crystal  space group  case  theory  remark  result
the aqueous cleavage of the Si-H bond of SiH(SiH3)2-H (a cluster model of silicon) by F⁻  -  3 further explicit waters, etchant at 1 mol/L, associative path  r²SCAN-D4/SMD//B3LYP-D4  this method missed its lab check; the change with temperature is unreliable  log10 of the Eyring rate constant per bond (s⁻¹) at 80 °C and 1 M etchant -3.4
dissociation of adsorbed AlH(CH2CHCH2) into adsorbed Al(CH2CHCH2) and H on the Al/Co-terminated CoAl(110) surface  -  -  rev-vdW-DF2  -  Al-H bond length in the transition state (breaking bond) 2.36 Å; magnitude of the imaginary frequency at the transition state in the rigid-slab approximation 330 cm^-1; net Bader charge of the adsorbate at the transition state 0.15 e; ΔZPE‡ (forward) -0.04 eV
diamond cubic Si  Fd-3m  Zn on Si's site next to interstitial Cu, charge 0, spin 1/2, about Cs symmetry, nucleus: Si with 4 Si at 2.36 to 2.37 Å, 2.36 Å from the atom with the most spin, mean of 2 alike  HSE06  -  atomic spin population (Voronoi partitioning) 0.033 electrons; s-projected spin magnetization within the atom's PAW sphere 0.001 electrons; integrated p spin density inside the atomic PAW sphere 0.011 electrons; d-projected spin magnetization within the atom's PAW sphere 0.003 electrons
reaction Mo(PhEt)* + O* → Mo* + cyclo[C(CH2CH3)(O)CHCHCHCHCH]* on Mo(110)  -  PhEt: ethylbenzene  optB88-vdW//rev-vdW-DF2  this method puts whole depositions too far uphill  surface reaction energy ΔE, each adsorbate in its own cell 1.81 eV
methylated amorphous SiO2 (a model of SiOCH), with 2.8 Si-CH3 and 1.4 OH per nm², carrying the product of O-H* + RuCp2 → O-Ru(C5H5)* + CpH  -  reaction Ru(C5H5)* + H2 → RuH* + CpH, 1.45 nm² cell, gas at 10 Pa  transition-state theory on r²SCAN+rVV10  not checked against measurements; a lower path may exist; a spin crossing wasn't calculated; its electronic state is in doubt; one patch of a glass that a learned potential made; the product can fall back, so it assumes a further step that takes 1 s; the slab may have a lower form; with estimated vibrations  log10(r_net / s⁻¹) per site at 150 °C, competing reactions neglected -10.4; log10(r_net / s⁻¹) per site at 250 °C, competing reactions neglected -10.5; log10(r_net / s⁻¹) per site at 350 °C, competing reactions neglected -10.7; log10(r_net / s⁻¹) per site at 450 °C, competing reactions neglected -10.8
clean ruthenium (0001) surface  -  reaction [C2H5S]* + Ru(tmm)(CO)3 → [C2H5S]Ru(tmm)(CO)2* + CO (Ru(tmm)(CO)3 = tricarbonyl(trimethylenemethane)ruthenium) at a full inhibitor layer of ethanethiol (bound by EtSH → C2H5S* + ½ H2; 6.3 per nm²), less one molecule per cell,, 1.57 nm² cell  optB88-vdW//r²SCAN+rVV10  not checked against measurements; other bonds change too; the top may be a constrained point on the way into the layer  ΔE‡ relative to the separated reactants 2.32 eV
gaseous SiF4⁺  -  doublet, cation of: silicon tetrafluoride  ωB97X-D3(BJ)  -  Si Hirshfeld charge 0.91 e; least positive Hirshfeld charge at a single F center -0.08 e; maximum Hirshfeld partial charge among the F atoms 0.12 e; Hirshfeld spin density on Si 0.00; lowest integrated spin density on a single F atom (Hirshfeld partitioning) 0.00; highest Hirshfeld atomic spin density on any F atom 0.50
3C-carborundum  F-43m  K replacing Si  HSE06  -  (+/0) defect level above the top of the valence band 1.38 eV; (+/0) defect level below the bottom of the conduction band 0.85 eV; (0/-) defect level above the top of the valence band 1.83 eV; (0/-) defect level below the bottom of the conduction band 0.40 eV
CaSn3  Pm-3m  r2SCAN structure  PBEsol + Boltzmann transport with a constant mean free path  the same calculation in r2SCAN missed its lab check; the lattice has imaginary phonons at 295 K in one or more functionals  n_H(295 K) from the magnitude of the mean Hall coefficient 2.17 ×10²² cm⁻³; Hall mobility at 295 K normalized to a 1 nm mean free path 1.38 cm2/V·s
fluorinated (10-10)-oriented wurtzite ZnO, fluorine areal density 11.9×10¹⁴ cm⁻²  -  ligand transfer F* + TiCl4 → Cl* + TiFCl3, which hands Cl to a top Zn atom (originally bonded to 4 F and 1 O; already with 1 Cl in place of as many F), 1.34 nm² cell  ωB97M-V//r²SCAN+rVV10  r2SCAN+rVV10 missed its lab check on barriers; no saddle was found; the barrier from the intact adsorbed state is unknown; the surface is metastable, as it has a lower form  max_(i<j) (E_j − E_i) along the reaction path, including desorption 0.84 eV
electron-impact cracking of PFCl2 gas to PCl2⁺ + F + 2e⁻  -  -  ωB97M-V//ωB97X-D3(BJ)  not checked against measurements  thermochemical onset at 0 K 13.55 eV
bare TiN(100)  -  reaction MoCl5 → MoCl5* (between the inhibitors) at a full inhibitor layer of benzotriazole (bound by benzotriazole → C6H4N3* + ½ H2; 5.0 per nm²), less one molecule per cell,, 1.78 nm² cell, gas at 10 Pa  transition-state theory on rev-vdW-DF2//r²SCAN+rVV10  not checked against measurements; from a constrained structure, not a true saddle; the top may be a constrained point on the way into the layer; with estimated vibrations  log10 of the backward rate constant (s⁻¹) at 400 °C 2.1
CH2 on Si-terminated CoSi2(111)  -  -  optB88-vdW//rev-vdW-DF2  the same calculation in rev-vdW-DF2 missed its lab check  formation energy referenced to gas-phase CH4 and H2 0.80 eV
cubic gallium monophosphide  -  O replacing P, charge +1, no free-carrier scattering, 1e20 defects/cm³  HSE06 (partly with r²SCAN force constants) + T-matrix and Boltzmann transport  the same calculation in r2SCAN missed its lab check on dopants that give free carriers; the defect's scattering is probably a little low  loss of lattice thermal conductivity (LTC) at 300 K 68 %; excess thermal resistivity at 300 K 18 m K/kW
reaction Al(N(CH3)2)(Me-amd)* → Al(Me-amd)* + N(CH3)2* on Al-terminated θ-CuAl2(001)  -  Me-amd: N,N'-dimethylacetamidinate  r²SCAN+rVV10//rev-vdW-DF2  the same calculation in rev-vdW-DF2 missed its lab check  barrier height from the adsorbed reactant to the transition state 0.92 eV
dissociation of gaseous Mg(NCO)2 into Mg(NCO) and NCO  -  -  ωB97M-V//ωB97X-D3(BJ)  not checked against measurements  bond dissociation energy at 0 K 4.79 eV
V_O–N complex near the a-SiO2/a-InGaZnO4 interface, model 2  -  0.5 Å into the amorphous SiO2 from interface 2  HSE06  one site in one model; includes a wider rearrangement of the stack; not checked against measurements  E_b(N) at constant q = +2 (vs. free N atom, E_b > 0 means bound) 3.36 eV; E_b(N) at constant q = 0 (vs. free N atom, E_b > 0 means bound) 4.93 eV; energy released on binding a free N atom, with the Fermi level at the valence-band maximum of amorphous InGaZnO4 4.90 eV; binding energy with respect to atomic N (positive = exothermic binding) at E_F = E_V + E_g/2 of amorphous InGaZnO4 3.58 eV; dissociation energy for release of a free N atom, E_F = E_CBM of a-InGaZnO4 5.35 eV
glassy InGaZnO4  -  O atom (bonded to 1 In, 1 Ga and 2 Zn; 3.40 Å from the defect) at interstitial H (charge +1; as a hydroxyl; nearest metals Zn at 2.3 Å, Zn at 2.3 Å, Zn at 2.6 Å, Zn at 2.6 Å and In at 2.8 Å)  HSE06 on r²SCAN geometries  such values missed their lab check; a learned potential made the glass  ¹⁷O quadrupolar coupling constant C_Q 2.00 MHz
MoO2Cl2 adsorbed on amorphous HfO2 with 6.7 F per nm²  -  coverage 0.84 per nm², intact  RPBE-D3//r²SCAN+rVV10  not checked against measurements; one small patch, and a learned potential made the glass; the surface is metastable, as it has a lower form; at best metastable, as a reacted form is lower in r2SCAN+rVV10  E_ads (negative for stable adsorption) -0.90 eV
wurtzite gallium mononitride  P6_3mc  Se replacing N  DD-RSH-CAM  a further charge may be stable; this method missed its lab check  highest thermodynamically stable charge state 1 e; lowest stable charge state 0.00 e
O interstitial in an amorphous In-Ga mixed oxide (In:Ga = 2:1 by moles of metal)  -  at a site where it rests at charge 0 as a peroxide ion, with O bonded to Ga at 1.98 Å, In at 2.26 Å, and O bonded to In at 2.22 Å, In at 2.24 Å, Fermi level at the conduction band minimum, against ½O2  DD-PBE0  a learned potential made the glass; not checked against measurements, and a related check on crystals missed; a single hole may be bound too weakly; one site in one model  formation energy of the defect in the -1 charge state 0.29 eV
Ge(100)-(2×1), with one OH and one H on each dimer, and every OH on the same side of the row  -  band of the bend of GeH bonded to three Ge (6 modes per cell) at the reacting site before the step O-H* + HfCl4 → O-HfCl3* + HCl, 1.3 nm² cell  r²SCAN+rVV10  -  harmonic band position averaged over modes with intensities as weights 546 cm^-1; harmonic vibrational frequency upon H-to-D isotopic substitution 390 cm^-1
third intermediate in the aqueous cleavage of the Si-N bond of Si(NH2)2F-NHSiH3 (a cluster model of silicon nitride) by H3PO4  -  2 further explicit waters, etchant at 1 mol/L, associative path; at this point: adduct  B3LYP-D4/C-PCM  -  silicon–nitrogen separation along the bond to the leaving group 1.764 Å
iridium  Fm-3m  freestanding 4 nm (111) film, 18 atomic layers, 300 K, current along [1-21]  r²SCAN  not checked against measurements; a lower magnetic state may have been missed  ballistic-limit G/W 88.2 G₀/nm; area-specific ballistic conductance G_bal/A 1.71 ×10¹⁵ S/m²; ballistic conductance per area normalized to the bulk value 0.858; bulk-normalized conductivity (CRTA, same τ as bulk) 0.756